Simulation summary

r2SCAN+U+rVV10 run on Co11O9(TeO3)2 [P-1] finished: net magnetic moment μ = 0.0 Bohr magnetons per atom
r²SCAN run on LiSc2CuGaH [P4/nmm] finished: bulk modulus K = 69 GPa
r2SCAN+rVV10 run on TaFe2As3 [Pmn21] finished: formation energy from the elements = -0.3 eV atom⁻¹
r²SCAN run on LaSc3InN5 [C2/m] finished: theoretical density = 5.89 g cm⁻³, formation energy ΔEcp relative to the most competing phases = 57 meV per atom, cohesive energy = 5.81 eV atom⁻¹
r²SCAN run on LaSc2N3 [Pm] finished: theoretical density = 4.94 g cm⁻³, formation energy ΔEcp relative to the most competing phases = 78 meV per atom, cohesive energy = 6.28 eV atom⁻¹
r2SCAN+rVV10 run on CuAuSeO4 [P1] finished: max. atomic moment = 0.69 μ_B, absolute DOS spin polarization at EF = 1 %, energy change from FM to the most stable non-FM ordering = -13 meV per magnetic atom
GGA-PBEsol run on BaCoZnAs2 [I-4m2] finished: calculated energy band gap = 0.0 eV
r²SCAN run on TlBiO4 [I4_1md] finished: formation energy from the elements = -0.8 eV atom⁻¹
PBEsol+DMFT at 600 K with a fixed double counting, paramagnetic run on MgCo8Ru3 [P-3m1], double counting: fixed, bands: pbesol, kelvin: 600 finished: band gap of the paramagnetic state from DMFT = 0.0 eV, mass enhancement m*/m from DFT+DMFT = 1.90, DMFT-calculated electronic heat capacity coefficient per f.u. = 95.4 mJ/(mol K²), maximum single-axis long-lived local moment of the paramagnetic phase from DMFT = 0.70 μ_B, largest DMFT instantaneous on-site magnetic moment (z component) = 1.60 μ_B
r²SCAN run on Fe2IrBe [P4/nmm] finished: magnetization μ_0M (r2SCAN) = 1.42 T
r²SCAN run on Ca3O2 [P-3m1] finished: formation energy from the elements = -2.5 eV atom⁻¹
r2SCAN+U run on Cs31Ti8O31 [P1] finished: formation energy from the elements = -2.2 eV atom⁻¹
r2SCAN+U run on La4Co3IO14 [P1] finished: bulk modulus K = 131 GPa
r²SCAN run on Ti2GeO2 [C2/m] (remark: the magnetic order is undecided) finished: net magnetic moment μ = 0.0 Bohr magnetons per atom
r²SCAN run on Sr2RuO5 [C2] finished: theoretical density = 5.62 g cm⁻³, formation energy ΔEcp relative to the most competing phases = -1 meV per atom, cohesive energy = 5.19 eV atom⁻¹
r2SCAN+rVV10 run on In5BiSe [P2_1/m] finished: theoretical density = 7.20 g cm⁻³, formation energy ΔEcp relative to the most competing phases = 48 meV per atom, cohesive energy = 2.79 eV atom⁻¹, density of states at the Fermi level = 0.34 per eV per atom